Compound	Case	Method	Remark	Result
bare (100)-oriented TiN surface	ordered monolayer of the sulfonic acid C18H38O3S (R-SO3H → RSO3* + ½ H2, R = octadecyl), 4.48 molecules per nm², 2 per cell	r2SCAN+rVV10 on rev-vdW-DF2 geometries	not checked against measurements	SAM formation energy per molecule vs the unfunctionalized surface and gas-phase precursor (negative if exothermic) -4.47 eV; bare-substrate work function 2.78 eV
bare tetragonal SrTiO3(001), TiO2-ended	ordered monolayer of the sulfonic acid C18H38O3S (R-SO3H → RSO3* + H*, R = octadecyl, H* on a surface anion), 3.3 molecules per nm², 1 per cell	optB88-vdW on rev-vdW-DF2 geometries	not checked against measurements	SAM formation energy per molecule vs the unfunctionalized surface and gas-phase precursor (negative if exothermic) -4.94 eV
bare (111)-oriented iridium surface	ordered monolayer of the carboxylic acid C5H10O2 (R-COOH → RCOO* + ½ H2, R = butyl), 5.24 molecules per nm², 1 per cell	rev-vdW-DF2	not checked against measurements; a thicker slab probably binds a little more strongly	SAM formation energy per molecule vs the unfunctionalized surface and gas-phase precursor (negative if exothermic) -1.02 eV; area-normalised energy of reaction between the uncoated substrate and the vapour (negative when exothermic) -5.4 eV/nm²
bare Al(111)	ordered monolayer of the carboxylic acid C7H5F9O2 (R-COOH → RCOO* + ½ H2, R = 1H,1H,2H,2H-perfluorohexyl), 2.9 molecules per nm², 1 per cell	rev-vdW-DF2	not checked against measurements; a thicker slab binds a little more weakly	SAM formation energy per molecule vs the unfunctionalized surface and gas-phase precursor (negative if exothermic) -2.19 eV; area-normalised energy of reaction between the uncoated substrate and the vapour (negative when exothermic) -6.3 eV/nm²
bare (110)-oriented tantalum surface	ordered monolayer of the alkyne C12H5F17 (R-C≡CH → RCC* + ½ H2, R = 1H,1H,2H,2H-perfluorodecyl), 3.26 molecules per nm², 1 per cell	rev-vdW-DF2	not checked against measurements	SAM formation energy per molecule vs the unfunctionalized surface and gas-phase precursor (negative if exothermic) -4.65 eV; area-normalised energy of reaction between the uncoated substrate and the vapour (negative when exothermic) -15.2 eV/nm²; bare-substrate work function 4.95 eV